crystal; space group; system; method; result
monoclinic Ti₄HfC₅; C2/m; (100) surface, film 8.9 angstroms in thickness; HISS; density of states within about 0.2 eV of the Fermi energy 0.355 states/eV per atom
monoclinic Ga₂Au₈Sb; C2/m; (110) surface, film 3.7 angstroms in thickness; rev-vdW-DF2; density of states within about 0.2 eV of the Fermi energy 0.338 states/eV per atom
rhombohedral Sn₂Pd₃Mg₂; R3m; (11-20) surface, film 6.7 angstroms in thickness; optPBE-vdW; density of states within about 0.2 eV of the Fermi energy 0.481 states/eV per atom
tetragonal CuPd₂Ta; P4/mmm; -; sX-LDA; "density of states within about 0.2 eV of the Fermi energy 0.473 states/eV per atom; average electron speed at the Fermi level 6.468 10⁵ m/s"
tetragonal GaIn₂Te₃; I4/mmm; (100) surface, film 6.4 angstroms in thickness; LDA; density of states within about 0.2 eV of the Fermi energy 0.352 states/eV per atom
orthorhombic Ru₃TiSc₂Si₃; Amm2; -; vdW-DF3-opt2; density of states within about 0.2 eV of the Fermi energy 0.373 states/eV per atom
tetragonal SnAg₂; I4/mmm; (100) surface, film 9.1 angstroms in thickness; HSE06; density of states within about 0.2 eV of the Fermi energy 0.260 states/eV per atom
LaRuFeSi2; I-4m2; (100) surface, 6.2 Å film; vdW-DF-cx; "density of states within about 0.2 eV of the Fermi energy 0.752 states/eV per atom; spin polarization ratio near the Fermi energy -16.05 %; highest spin magnetic moment among all atomic sites 2.052 μB"
hexagonal Zn₃RhCa₂; P6₃/mmc; (10-10) surface, film 13.8 angstroms in thickness; BEEF-vdW; density of states within about 0.2 eV of the Fermi energy 0.576 states/eV per atom
Ru₂Mo; -; slab cut parallel to the (0001) plane, roughly 13 Å in thickness, outermost Ru sites occupied by Ni; GGA-PBEsol; density of states within about 0.2 eV of the Fermi energy 0.895 states/eV per atom
tetragonal InPd₂Ti₂; P4/mbm; (100) surface, film 14.7 angstroms in thickness; GGA-PBEsol; density of states within about 0.2 eV of the Fermi energy 1.112 states/eV per atom
hexagonal Y₂PTe; P6₃/mmc; (11-20) surface, film 6.1 angstroms in thickness; HSE06; density of states within about 0.2 eV of the Fermi energy 0.413 states/eV per atom